Within r²SCAN+rVV10, the band of the bend of OH bonded to two Hf (mixed with the motion of the slab's own bonds; the 5th highest in wavenumber of 5 such; one mode per cell) at the reacting site before the step O-H* + RuCp2 → O-Ru(C5H5)* + CpH on hydroxylated monoclinic HfO2(-111), with 2.3 terminal OH and 2.3 bridging OH per nm² (1.3 nm² cell) (remark: such values missed their lab check in r2SCAN+rVV10) is found to have a harmonic frequency of 582 1/cm.
Within DFT-PBEsol, the band of the symmetric C-H stretch of CH3 bonded to O (the lower in wavenumber of 2 such; one mode per cell) at the reacting site after the step O-H* + O-Hf(OMe)3* → (O)2Hf(OMe)2* + MeOH (earlier: Hf(OMe)4 monomer binds at O-H and loses OMe as MeOH) on amorphous SiO2 surface with 4.1 OH groups per nm² (1.5 nm² surface cell) (remark: one small patch, and a learned potential made the glass; the product may have lower forms) is found to have an avg. bond length (stretching bonds) of 1.114 Å.